Calculated properties

1. WMoCuLi<sub>2</sub>O<sub>8</sub> (space group P1), V<sub>Li</sub><sup>0</sup> (site 2 of 2), 26-atom cell: HSE03 (remark: doubtful) calculated largest eigenvalue gap in the neighborhood of the Fermi level 1.007 eV